Formula, Case, Method, Remark, Switching barrier [meV per formula unit]
wurtzite GaN with 8.33% Ca and 8.33% Zr on the cation sublattice, "(0001) film under +2% biaxial strain, one quasirandom Ga40Ca4Zr4N48 supercell, lowest of the unconstrained polarization-reversal paths found, 48 f.u. reversed", r2SCAN+rVV10, not checked against measurements, 81.9